{"compound": "InGa2P3", "space_group": "P3m1", "system": "-1.6% biaxial strain parallel to (0001)", "method": "r2SCAN", "average volume per atom [Å^3/atom]": 21.5}
{"compound": "KAl2NbO6", "space_group": "C2/m", "method": "r2SCAN", "wavenumber of the lowest-lying optical phonon at the Brillouin zone centre (negative if imaginary) [cm-1]": -119.0, "mean high-frequency relative permittivity": 3.526, "zero-frequency electronic refractive index (directional average)": 1.878}